First-principles data

When Mo₂TaO₆ (space group P4₂nm, No. 102) is calculated with r2SCAN+U, the ΔHf is -2.5 eV per atom.
When YRhOsS5 (space group C2/m) is calculated with r2SCAN+rVV10, the ΔHf is -1.0 eV per atom.